Computed values

DFT (LDA) run on marcasite FeS2 (Pnnm, orthorhombic) finished: effective mass of electrons = 1.42 m_e
DFT-PBEsol run on hexagonal TaW2N3 (P-62m, hexagonal) (remark: doubtful) finished: near-Fermi-level density of states (DOS, window half-width ≈ 0.2 eV) = 0.458 states/eV per atom
DFT-PBEsol run on tetragonal PbTiO3 (P4mm, tetragonal), under an applied pressure of 12 GPa finished: bulk elastic modulus = 212 GPa; vs measured: PbTiO3 (P4mm) at ambient pressure: bulk modulus 81.56 GPa
DFT-PBEsol run on trigonal In2AlN3 (P-3m1, trigonal), strained +1.5% in shear between [0001] and [11-20] finished: calculated band gap Eg = 1.16 eV
PBEsol on HSE06 bands+SOC run on rocksalt MgS, uniaxial [110] strain of +1.5% finished: μn (directional avg., T = 300 K) = 133.9 cm²/Vs, electron mobility along the stress direction at 300 K = 158.8 cm²/Vs, mean electron mobility transverse to the applied stress at 300 K = 121.5 cm²/Vs, p-type carrier mobility at 300 K (orientational average) = 27.30 cm²/Vs, 300 K mobility of holes in the loading direction = 6.085 cm²/Vs, mean hole mobility transverse to the applied stress at 300 K = 37.90 cm²/Vs
DFT-PBEsol run on rocksalt SrS, uniaxial [111] strain of -1.2% finished: effective mass of electrons = 0.39 m_e
PET-OMAD-S (machine-learned potential) run on CsCl-type TiRe (remark: without LO-TO splitting) finished: highest Γ-point phonon frequency = 278 cm-1
SCAN run on Ti2Pt2GeSi (P-4m2) finished: calculated band gap Eg = 1.14 eV